Calculated properties

a free-standing (100) film of 6 cation layers cut from polar orthorhombic (Pca21) HfO2, polar axis c, 1×2 cell, bare, doped with 2 Al for Hf and 1 O vacancy per 51 Å² cell, dopants in the middle layers / one-shot HSE06 on r2SCAN+rVV10 orbitals and geometries (remark: not checked against measurements; the doped film is only metastable) / solution energy E<sub>sol</sub> with respect to α-alumina and monoclinic HfO<sub>2</sub>: 1.019 eV per Al
unsupported 6-cation-layer (001) slab cleaved from ferroelectric o-ZrO<sub>2</sub> (Pca21), polar axis c, 1×2 cell, with 2 × (OH⁻ added on the positive face and H⁺ added on the negative face), doped with 1 Al for Zr and 1 interstitial H per 53 Å² cell, dopants in the middle layers / LDA on r2SCAN+rVV10 geometries (remark: not checked against measurements) / reaction energy for Al doping that consumes corundum and H<sub>2</sub>O and yields monoclinic ZrO<sub>2</sub>: 0.412 eV per Al